Calculated properties

- Y2Hf2N3 (C2/m): Eliashberg theory (on r²SCAN's linear response, with PBEsol's spin-orbit correction) product of λ and the phonons' mean square energy in r2SCAN, with any correction for spin-orbit coupling 461 meV², logarithmic mean energy of the phonons that couple 25.9 meV
- CuCrSbO6 (P42nm, No. 102): Boltzmann equation in r²SCAN+U share of the lattice thermal conductivity that is tunnelling between modes at 300 K by the Boltzmann equation in r2SCAN+U 2.92 %, mean width of the phonons, as a share of their frequency, in r2SCAN+U at 300 K 1.3 %
- MgCrF6 (R-3, No. 148): r²SCAN bulk modulus 28 GPa
- Cu4SnGe (Cmcm): r²SCAN formation energy 0.03 eV per atom
- NiRhGe (101) (Pnma, No. 62), treated as non-magnetic: r²SCAN+rVV10 surface energy 2.24 J/m²
- ZnAl2O4 spinel (Fd-3m): r²SCAN0 calculated least direct gap 7.33 eV, density 4.70 g/cm³, energy above competing phases -70 meV/atom [experiment: density 4.62 g/cm³ (gahnite, 298 K, specific gravity)]
- Ba2YbSbO6 (Fm-3m, No. 225): r²SCAN calculated least direct gap 0.95 eV
- Ag2SnTe2Se (Cmc21): r²SCAN+rVV10 density-of-states mass of the electrons 0.06 mₑ, density-of-states mass of the holes 2.05 mₑ, electrons' least distance to the next band, among the states near their edge 0.71 eV, electron mass in the lightest direction 0.05 mₑ, electron mass in the heaviest direction 0.11 mₑ, distance from the electrons' edge to the other spin's 0.00 eV
- GaSn2Bi (R3m), (01-12) surface: r²SCAN+rVV10 surface energy 0.64 J/m²
- ThPtSi (P-6m2, No. 187): r²SCAN net magnetic moment 0.00 μB per atom
- Zn2VN3 (Cmc21, No. 36): r²SCAN bulk modulus 171 GPa
- TbPd2Cu3 (11-21) (P6/mmm, No. 191): r²SCAN work function 4.09 eV
- Mg5CdS6 (P31m, No. 157), wavelength: 355, thickness: 2000, diameter: 80, bias: 5, gap: HSE06, bands: semilocal: HSE06, with r²SCAN's spin-orbit correction calculated band gap in the photodiode 4.05 eV
- Pb3GeO5 (P21, No. 4), gap: G0W0, wavelength: 193, period: 100, width: 30, height: 150: Meep, on r²SCAN+rVV10 with the gap of G₀W₀@r²SCAN wire-grid extinction ratio at 193 nm 36.6 dB, wire-grid transmittance at 193 nm 25 %
- Pa2Co6B (Fm-3m, No. 225): r²SCAN, from the optical spectrum plasma energy of the free electrons 2.99 eV
- Th2Fe17 (R-3m, No. 166): r²SCAN+DMFT at 600 K with a fixed double counting daylight transmittance of a metal's 10 nm film by DMFT 19 %, paramagnet's gap in DMFT's optics 0.0 eV, weight of the conductivity under 0.5 eV by DMFT, as a share of the bands' 82 %, absorption coefficient at 5000 nm by DMFT 31.8 per μm, reflectance at 5000 nm by DMFT 86 %, solar absorptance of a flat surface by DMFT 32.5 %